Simulation summary

1. Ca2Ni2Zn3 [C2/m]: r2SCAN resistivity temperature coefficient α at 300 K 0.35 % per K, volume resistivity at 77 K 3.1 μΩ-cm, electrical resistivity ρ at 300 K of a 8 nm wire oriented along the most favourable of the three axes 24 μΩ-cm, current-weighted MFP at 300 K 7.9 nm, Drude lifetime τD at T = 300 K 13 fs, electronic thermal conductivity LσT at 300 K (Wiedemann–Franz) 41 W m-1 K-1